Calculated properties

Compound  Symmetry  System  experiment  Method  Result
Bi3TeSe2  P-3m1  -  a = 4.264, c = 23.25 Å (telluronevskite)  PBE+D3(BJ)  lattice constant a 4.293 Å; lattice constant c 22.87 Å
ordered W0.5Mo0.5Te2  P-6m2  -  -  rVV10  lattice constant a 3.597 Å; lattice constant c 14.24 Å
TaP (tantalum phosphide)  P-6m2  (0001) biaxial strain, ε∥ = -1.2%  -  DFT (PBE)  lattice constant a 3.281 Å; lattice constant c 3.369 Å
Li2CoNiO4  Imma  Cd atom occupying a Co lattice site, sublattice concentration 1/4  -  DFT (PBEsol)  lattice constant a 5.758 Å; lattice constant b 5.810 Å; lattice constant c 8.140 Å; mean distance from the doped site to its 6 nearest neighbours 2.206 Å; change in volume per atom 5.262 %
ordered Cd0.5Hg0.5Se  P-4m2  -  -  DFT (PBEsol)  lattice constant a 4.327 Å; lattice constant c 6.101 Å
ZrMo3Te8  Pm  -  -  r2SCAN+D3(BJ)  lattice constant a 6.556 Å; lattice constant b 3.530 Å; lattice constant c 13.51 Å
NaFeO2 (sodium ferrite)  C2/m  Ba atom occupying a Na lattice site, sublattice concentration 1/8  -  DFT (PBE)  lattice constant a 5.446 Å; lattice constant b 3.057 Å; lattice constant c 5.785 Å; mean distance from the doped site to its 6 nearest neighbours 2.539 Å; change in volume per atom 5.081 %
ZnSiSb2  R3m  Al atom occupying a Si lattice site, sublattice concentration 1/13  -  DFT (PBEsol)  lattice constant a 4.263 Å; lattice constant c 20.83 Å; mean distance from the doped site to its 4 nearest neighbours 2.705 Å; change in volume per atom 0.192 %